Calculated properties

At the rev-vdW-DF2 level, CH3CHCHC on Si-terminated hexagonal MoSi2(10-11) shows a shortest C–Si bond length between adsorbate and surface of 1.89 Å, a shortest C–Mo bond length between adsorbate and surface of 2.42 Å, a maximum C–C bond distance in the adsorbate of 1.52 Å and a d_C–H of the adsorbed species of 1.10 Å.
At the rev-vdW-DF2 level, CCHNH2 adsorbed on Co/Si-terminated CoSi2(110) shows a shortest C–Si bond length between adsorbate and surface of 1.86 Å, a C–C bond length in the adsorbate of 1.37 Å, a d_C–H of the adsorbed species of 1.10 Å, a d_C–N of the adsorbed species of 1.35 Å and a length of the longest N-H bond within the adsorbed species of 1.02 Å.